Compound; Space group; System; Functional; Average DOS within approximately ±0.4 eV of the Fermi level [states/eV per atom]
BaAu2In; R-3m; -; MS1; 0.504
hexagonal vanadium diboride; -; Te replacing B (Te_{B}), 3.12% Te-doped; r2SCAN+rVV10; 0.457
ordered LaNiGe0.5Si0.5; P4mm, No. 99; -; MVS; 0.772
ordered Mg0.5Cd0.5Zr3; Cmmm, No. 65; -; LDA (VWN); 1.021